Simulation summary

## RhPd<sub>5</sub> (P4/mmm), under biaxial strain of -3% in the (100) plane, other dimensions fixed
DFT (PBEsol) results
lowest Γ-point phonon frequency excluding acoustic modes (imaginary reported as negative): 86.56 1/cm

## barium silicide (P4<sub>3</sub>32), biaxially strained by -1.2% in the (001) plane
r2SCAN meta-GGA results
lowest Γ-point phonon frequency excluding acoustic modes (imaginary reported as negative): 59.60 1/cm

## Mg<sub>3</sub>Pd<sub>2</sub>In (P4/mmm)
DFT (PBEsol) results
lowest Γ-point phonon frequency excluding acoustic modes (imaginary reported as negative): 63.42 1/cm
e-ph resistivity at 300 K (I ∥ ab): 6.137 μΩ-cm
300 K lattice-scattering resistivity along c: 6.318 μΩ-cm
electron-phonon coupling constant λ: 0.253
electron mean free path at 300 K: 20.55 nm

## TiAs2S6 (R3)
rVV10 results
lowest Γ-point phonon frequency excluding acoustic modes (imaginary reported as negative): 85.80 1/cm

## Rh<sub>2</sub>AgZn<sub>3</sub> (P4/mmm)
DFT (PBEsol) results
lowest Γ-point phonon frequency excluding acoustic modes (imaginary reported as negative): 97.24 1/cm
e-ph resistivity at 300 K (I ∥ ab): 5.307 μΩ-cm
300 K lattice-scattering resistivity along c: 7.769 μΩ-cm
electron-phonon coupling constant λ: 0.136
electron mean free path at 300 K: 25.73 nm

## beryllium monoxide (P4<sub>2</sub>/mnm), uniaxially strained by +4.5% along [100]
r²SCAN+D3(BJ) results
lowest Γ-point phonon frequency excluding acoustic modes (imaginary reported as negative): 202.3 1/cm
mean electronic dielectric constant ε<sub>∞</sub>: 2.895
mean long-wavelength refractive index: 1.701
expt.: unstrained BeO (hexagonal, P63mc): refractive index = 1.719 (293 K); unstrained BeO (wurtzite, P63mc): electronic permittivity = 3

## Sn<sub>7</sub>C (Pmm2)
DFT-LDA results
lowest Γ-point phonon frequency excluding acoustic modes (imaginary reported as negative): 38.48 1/cm

## SrCaAuSb (F-43m), uniaxially strained by -0.75% along [100]
HSE06 hybrid DFT results
lowest Γ-point phonon frequency excluding acoustic modes (imaginary reported as negative): 45.25 1/cm